DFT results

crystal & system & method & remark & result \\
\hline
substitutional hydrogen on an oxygen site, H_O, in amorphous indium tin zinc oxide (In:Sn:Zn = 3:1:2) & mean over sites & DFT-HSE06 & a learned potential made the glass; not checked against measurements & H incorporation energy per atom in the vacancy, referenced to H$_{2}$ gas, charge +2 when empty and +1 when filled, Fermi level at the CBM (negative is favorable) -0.01 eV \\
an O vacancy holding one H in amorphous In-Sn-Zn oxide (In:Sn:Zn = 1:1:1) & mean over sites & DFT-r2SCAN & a learned potential made the glass; not checked against measurements & H incorporation energy per atom in the vacancy, referenced to H$_{2}$ gas, charge 0 when empty and +1 when filled, Fermi level at the CBM (negative is favorable) -0.61 eV; H incorporation energy per atom in the vacancy, referenced to H$_{2}$ gas, charge +2 when empty and +1 when filled, Fermi level at the CBM (negative is favorable) -0.08 eV \\